Calculated properties

TiCo2Ge in P42/mmc, #131; DFT-r2SCAN; mean atomic volume: 12.5 A^3/atom